Simulation summary

| Formula | Space group | System | Functional | Remark | Result |
|---|---|---|---|---|---|
| RhPt3 | Pm-3m | - | GGA-PBEsol | doubtful | mean Fermi velocity 3.204 10⁵ m/s |
| Pd4HfLu3 | Cm | - | GGA-PBEsol | - | lowest optical phonon at the zone centre (negative if imaginary) 24.58 cm⁻¹ |
| GaCuLaSr | F-43m | - | GGA-PBEsol | - | formation energy -0.21 eV/atom |
| NbOClBr2 | C2 | -2.4% uniaxial strain along [100], other dimensions held | r2SCAN+D3(BJ)-ATM | - | energy relative to the unstrained cell 1.073 meV/atom; uniaxial stress, positive in tension -0.597 GPa |
| CdSnSiO5 | C2/c | - | MGGAC | - | mean electron effective mass 0.35 m_e |
| ordered In0.5Al0.5P | P3m1 | biaxially strained by +1.5% in the (0001) plane | N12 | - | energy relative to the unstrained cell 5.202 meV/atom; mean in-plane stress, positive in tension 2.491 GPa |
| Sn2Cu3S2 | R-3m | at the lattice parameters of Pd3Sn2S2 | SG4 | doubtful | density of states within about 0.2 eV of the Fermi level 0.471 states/eV per atom |
| Li2KSbS4 | I-42m | - | r2SCAN+D3(BJ) | - | volume 23.3 Å³/atom |
| ordered Ge0.25Sn0.625Si0.125 | Cmm2 | biaxially strained by +3% in the (001) plane | DFT-LDA | - | lowest optical phonon at the zone centre (negative if imaginary) 46.47 cm⁻¹ |
| Ga2SeTe2 | Imm2 | +3% biaxial strain in the (001) plane | GGA-PBEsol | without LO-TO splitting | highest zone-center phonon frequency 253 cm-1 |
| SnIn2S | R-3m | - | HSE03 | - | elastic constant C44 19.85 GPa |
| InScS3 | R3c | at the lattice parameters of ScBiS3 | r2SCAN meta-GGA | - | lowest optical phonon at the zone centre (negative if imaginary) 68.47 cm⁻¹; mean electronic relative permittivity 7.823; long-wavelength refractive index (mean over directions) 2.797 |